Calculated properties

Task: estimate the DFT (r2SCAN) result for ordered Ga$_2$GeTe$_{0.5}$Se$_{0.5}$ (space group I$\bar{4}$).
Answer: electron band mass 0.05 m₀